{"formula": "thermal ALD of NiSi on Ni/Si-terminated NiSi(010) (axes b < a < c) from Ni(Me-amd)2, then Si2H6", "case": "doses: 10 Pa for 2 s then 100 Pa for 10 s, with 5 s purges, Me-amd: N,N'-dimethylacetamidinate", "xc": "a mean-field microkinetic model on RPBE//rev-vdW-DF2 (worse than guessing on published processes)", "remark": "this model missed its lab check; may include a sideways shift of the top layer, which this method favours; growth from the precursor alone may be false; the precursor already loosens a ligand as it lands; the model has no sink for the precursor's carbon, so any that stays limits growth; saturation is unsure, as dense layers rebuild the surface; no growth of NiSi, with solid Si3N4 favoured; that may be false, as this functional puts deposition too far uphill", "net growth per cycle (GPC) of Ni at 100 °C [atoms/nm²]": 0.13, "net growth per cycle (GPC) of Si at 100 °C [atoms/nm²]": 0.067}